With r²SCAN+rVV10, we obtain for the reaction Ru(tmm)(CO)3 → Ru(tmm)(CO)2* + CO* (Ru(tmm)(CO)3 = tricarbonyl(trimethylenemethane)ruthenium) at a full inhibitor layer of methanesulfonic acid (bound by MeSO3H → CH3SO3* + ½ H2; 5.6 per nm²), less one molecule per cell, on pristine (100) surface of TiN (1.78 nm² supercell) (remark: its electronic state is in doubt) a Bader charge of the reacting Ti atom at the transition state of 1.90 e, a Bader charge of the reacting Ru atom at the transition state of 0.86 e and a Bader charge of the reacting C atom at the transition state of 1.22 e.

With transition-state theory on ωB97M-V//r²SCAN+rVV10, we obtain for MoF6 adsorbed on bare amorphous HfO₂ surface (in-plane cell area 1.19 nm², pressure of the gas 10 Pa) (remark: not checked against measurements; a lower, reacted state exists; includes a rearrangement of the surface; one patch of a glass that a learned potential made) a log10 of the equilibrium fractional coverage by the intact molecule at 250 °C, ignoring reactions of 0.0.

With transition-state theory on rev-vdW-DF2//r²SCAN+rVV10, we obtain for the reaction Ru(cymene)(chd·H)* + H2 → RuH(cymene)(chd·H)* + H* (with that H on an atom that held the fragment) on non-crystalline SiO₂ (OH coverage 4.1 nm⁻²) carrying the adduct of O-H* + Ru(cymene)(chd) → O-Ru(cymene)(chd·H)* (in-plane cell area 1.45 nm², pressure of the gas 10 Pa) (remark: not checked against measurements; a by-product's leaving isn't counted; a lower path may exist; a product has no bond to the surface, and might desorb; one patch of a glass that a learned potential made; other bonds change too; the precursor's own reaction is doubtful; the product can fall back, so it assumes a further step that takes 1 s; the slab has a lower form) a log10 of the site-normalized net reaction rate in s⁻¹ at 150 °C, with competing channels neglected of -9.2, a log10 of the site-normalized net reaction rate in s⁻¹ at 250 °C, with competing channels neglected of -7.0, a log10 of the site-normalized net reaction rate in s⁻¹ at 350 °C, with competing channels neglected of -6.7 and a log10 of the site-normalized net reaction rate in s⁻¹ at 450 °C, with competing channels neglected of -7.2.

With HSE06-D3(BJ)//r²SCAN+rVV10, we obtain for H2 adsorbed on amorphous Al2O3 with 7.2 OH per nm², carrying the product of O-H* + RuCpEt(CO)2 → O-RuEt(CO)2* + CpH (1.11 nm² cell) (remark: not checked against measurements; one patch of a glass that a learned potential made; the precursor's own reaction is doubtful; the slab has a lower form) a molecular adsorption energy, E(surface + molecule) − E(surface) − E(molecule) of -0.07 eV.

With transition-state theory on r²SCAN+rVV10, we obtain for the reaction SiMe3(NMe2) → SiMe3* + NMe2* (SiMe3(NMe2) = (dimethylamino)trimethylsilane) on clean Rh(111) (in-plane cell area 0.99 nm², pressure of the gas 10 Pa) (remark: this method missed its lab check on sticking probabilities; crowded by its periodic images; from a constrained structure, not a true saddle; r2SCAN+rVV10's magnetism here may be an artefact; the product can fall back, so it assumes a further step that takes 1 s; with estimated vibrations) a log10 of the site-normalized net reaction rate in s⁻¹ at 150 °C, with competing channels neglected of 4.3, a log10 of the site-normalized net reaction rate in s⁻¹ at 250 °C, with competing channels neglected of 3.7, a log10 of the site-normalized net reaction rate in s⁻¹ at 350 °C, with competing channels neglected of 1.2 and a log10 of the site-normalized net reaction rate in s⁻¹ at 450 °C, with competing channels neglected of -0.9.

With transition-state theory on r²SCAN+rVV10, we obtain for the reaction HfCpCl3 → Hf(C5H5)Cl2* + Cl* (HfCpCl3 = trichloro(cyclopentadienyl)hafnium) at a full inhibitor layer of acetic acid (bound by AcOH → C2H3O2* + ½ H2; 6.7 per nm²) on bare Cu(111) (1.48 nm² cell, gas at 10 Pa) (remark: not checked against measurements; an unconfirmed saddle; the inhibitors move aside, over an unknown barrier; with estimated vibrations) a log₁₀ of the Arrhenius prefactor for the surface reaction starting from the adsorbed state, in s⁻¹, at 250 °C of 12.7 and a log10[k(250 °C)/s⁻¹] for the adsorbed precursor state reacting of 4.0.

With r²SCAN+rVV10, we obtain for the reaction Ru(chd)(CO)2* + H2 → Ru(chd)(CO)2(H2) (which leaves the surface) on a-Ta₂O₅ (4.7 OH nm⁻²) bearing Ru(chd)(CO)₂* from Ru(chd)(CO)₃ → Ru(chd)(CO)₂* + CO (1.27 nm² supercell) (remark: one patch of a glass that a learned potential made; the precursor's own reaction is doubtful; the saddle may be that of another motion; the slab has a lower form) a Bader charge of the reacting O atom at the transition state of -1.22 e and a Bader charge of the reacting Ru atom at the transition state of 0.79 e.

With optB88-vdW//r²SCAN+rVV10, we obtain for the reaction Cu(hfac)2 → Cu(hfac)* + hfac* (Cu(hfac)2 = bis(hexafluoroacetylacetonato)copper) on clean Ru(0001) (1.57 nm² supercell) (remark: r2SCAN+rVV10 missed its lab check on barriers; a higher saddle may lie on the way; an unconfirmed saddle; crowded by its periodic images; the adsorbed molecule has a nearly broken bond) a transition-state energy relative to the adsorbed state of 0.80 eV.

With transition-state theory on rev-vdW-DF2//r²SCAN+rVV10, we obtain for the reaction MoCl5 → MoCl4* + Cl* at a full inhibitor layer of (dimethylamino)trimethylsilane (bound by SiMe3(NMe2) + H* → SiC3H9* + C2H7N; 2.7 per nm²), less one molecule per cell, on OH-terminated a-MoO₃ (4.1 OH/nm²) as a model for molybdenum native oxide (in-plane cell area 1.46 nm², pressure of the gas 10 Pa) (remark: not checked against measurements; a structure isn't fully relaxed; a surface atom is drawn up, over an unknown barrier; from a constrained structure, not a true saddle; one patch of a glass that a learned potential made; the product can fall back, so it assumes a further step that takes 1 s; with estimated vibrations) a log10 of the site-normalized net reaction rate in s⁻¹ at 250 °C, with competing channels neglected of -7.8, a log10 of the site-normalized net reaction rate in s⁻¹ at 400 °C, with competing channels neglected of -9.1 and a log10 of the site-normalized net reaction rate in s⁻¹ at 550 °C, with competing channels neglected of -9.9.

Calculations on the reaction MoCl5 → MoCl4* + Cl* at a full inhibitor layer of aniline (bound by aniline + OH* → C6H6N* + H2O; 3.8 per nm²), less one molecule per cell, on disordered RuO2 layer on Ru(0001), with 3.8 OH per nm² (a model of ruthenium's native oxide) (1.57 nm² cell) with optB88-vdW//r²SCAN+rVV10 (remark: not checked against measurements; its electronic state is in doubt; one patch of a glass that a learned potential made) yield a ΔE_r for forming the adsorbed products from the non-interacting reactants of -2.86 eV.

With rev-vdW-DF2//r²SCAN+rVV10, we obtain for HfCl4 adsorbed on a full inhibitor layer of butanethiol (bound by BuSH + OH* → C4H9S* + H2O; 5.5 per nm²), less one molecule per cell, on hydroxylated wurtzite ZnO(0001), with 5.6 bridging OH per nm² (1.44 nm² cell) (remark: not checked against measurements; includes a rearrangement of the surface; the polar slab has an unscreened field) a molecular adsorption energy, E(surface + molecule) − E(surface) − E(molecule) of -0.36 eV.

Calculations on (dimethylamino)trimethylsilane adsorbed on bare cubic TaN(100), distorted (1.54 nm² cell) with r²SCAN+rVV10 (remark: a structure isn't fully relaxed; the ideal slab's distortion is peculiar to this cell) yield a shortest N–Ta distance between the molecule and the surface (N in the molecule, Ta in the surface) of 2.46 angstrom, a maximum Si-N bond elongation upon adsorption of 5 % and a net Bader charge of the adsorbed molecule of -0.03 e.

Calculations on the reaction C4H12NSi* → CH3* + C3H9NSi* at a full inhibitor layer of bis(dimethylamino)dimethylsilane (bound by SiMe2(NMe2)2 → SiC4H12N* + C2H6N*; 1.3 per nm²) on clean W(110) (1.48 nm² supercell) with rev-vdW-DF2//r²SCAN+rVV10 (remark: r2SCAN+rVV10 missed its lab check on layers' densities and losses) yield an activation energy barrier of 0.73 eV.

Calculations on the reaction Hf(NMe2)4 → C8H23HfN4* + H* (by C-H scission; Hf(NMe2)4 = tetrakis(dimethylamido)hafnium) at a full inhibitor layer of aniline (bound by aniline → C6H6N* + H*; 2.7 per nm²), less one molecule per cell, on bare NiSi(010), in the setting Pnma, whose b is the shortest axis (1.13 nm² cell, gas at 10 Pa) with transition-state theory on rev-vdW-DF2//r²SCAN+rVV10 (remark: not checked against measurements; an unconfirmed saddle; assumes that the H is carried off; the slab has a lower form; with estimated vibrations) yield a log10 of the site-normalized net reaction rate in s⁻¹ at 150 °C, with competing channels neglected of -12.4, a log10 of the site-normalized net reaction rate in s⁻¹ at 250 °C, with competing channels neglected of -11.6 and a log10 of the site-normalized net reaction rate in s⁻¹ at 350 °C, with competing channels neglected of -11.1.

Calculations on the reaction O-H* + HfCl4 → O-HfCl3* + HCl on Si₀.₅Ge₀.₅(100) surface with each dimer's Si bearing OH and its Ge bearing H, on alternate sides of the dimer row (1.22 nm² supercell) with HSE06-D3(BJ)//r²SCAN+rVV10 (remark: r2SCAN+rVV10 missed its lab check on barriers; one random arrangement of the alloy) yield a transition-state energy relative to the adsorbed state of 0.78 eV and a transition-state energy relative to the separated reactants of -0.59 eV.

Calculations on the reaction MoCl5 → MoCl4* + Cl* at a full inhibitor layer of pinacolborane (bound by HBpin → BC6H12O2* + ½ H2; 2.6 per nm²) on clean Mo(110) (1.54 nm² supercell) with optB88-vdW//r²SCAN+rVV10 (remark: not checked against measurements; the top may be a constrained point on the way into the layer) yield a transition-state energy relative to the separated reactants of -0.22 eV.